## CsAlS2 (P-43m)
r²SCAN, static, by perturbation theory results
static powder SHG coefficient: 2.14 pm/V
maximum static SHG coefficient for parallel polarizations: 2.92 pm/V

## Li8Bi2PdO10 (C2/m)
HSE06 hybrid DFT results
calculated band-gap energy: 2.57 eV

## ThMn12-type ZrFe12
r2SCAN meta-GGA results
maximum on-site magnetic moment: 2.88 Bohr magnetons
J_s: 2.10 T
absolute DOS spin polarization at E_F: 41 %
energy of the lowest non-ferromagnetic order relative to the ferromagnetic state: 202 meV per magnetic atom

## Li13Cu2N5 (P6/mmm)
r2SCAN meta-GGA results
cell volume per atom: 10.8 Å³/atom

## Sm4N2S3 (C2/m)
r²SCAN+rVV10 results
bulk elastic modulus: 81 GPa

## Sc6CoBi2 (P-62m)
r2SCAN meta-GGA results
calculated band-gap energy: 0.00 eV

## K3CrMn2P3 (Cmme)
r2SCAN meta-GGA results
maximum on-site magnetic moment: 3.86 Bohr magnetons
J_s: 0.00 T
absolute DOS spin polarization at E_F: 0.0 %
energy of the lowest non-ferromagnetic order relative to the ferromagnetic state: -339.7 meV per magnetic atom

## Cu3(PO4)2 (P-1), element: Li
r2SCAN meta-GGA results
average binding energy E_b of Li in the voids of the host lattice: 3.01 eV/atom
V_avg for Li intercalation: 3.01 V
volumetric strain ΔV/V_0 due to filling with Li: 11.7 %
number of Li atoms inserted per formula unit: 2
energy above the convex hull of competing phases when fully loaded with lithium: 36 meV/atom

## rock-salt CoO (Fm-3m)
r²SCAN+U results
J_s: 0.00 T
energy of the lowest non-ferromagnetic order relative to the ferromagnetic state: -69 meV per magnetic atom

## Ba3Ti3O6(BO3)2 (P31m)
r2SCAN meta-GGA results
calculated band-gap energy: 3.02 eV

## RuSb (P6_3/mmc), along: 0 0 1
r2SCAN meta-GGA results
ε at σ_max in tension: 15 %

## RbAuAs2 (C2/m)
r²SCAN+rVV10 results
ΔH_f: -0.33 eV/atom

## KCdP (P6_3/mmc), element: K
r²SCAN, harmonic results
lowest zone-center optical phonon frequency from r2SCAN (imaginary modes shown as negative): 49 cm⁻¹
highest Γ-point phonon frequency without LO-TO splitting (r2SCAN): 274 cm⁻¹
lowest cell-doubling phonon frequency (r2SCAN, negative if imaginary): 33 cm⁻¹
frequency of the most unstable phonon mode from r2SCAN (negative, or 0 if all modes are stable): 0 cm⁻¹
highest r2SCAN phonon frequency: 328 cm⁻¹
avg. phonon freq. (DFT, r2SCAN): 142 cm⁻¹

## SrPbS2 (P4/mmm)
r²SCAN+rVV10 results
ρ_calc: 5.58 g/cm³
E_compound − E_competing phases: -3 meV/atom
cohesive energy E_c: 4.39 eV/atom

## Sr2LuNbO6 (I4mm)
HSE06 hybrid DFT results
calculated direct band gap: 4.50 eV

## HfTeS (Cm)
HSE06 hybrid DFT results
calculated direct band gap: 1.49 eV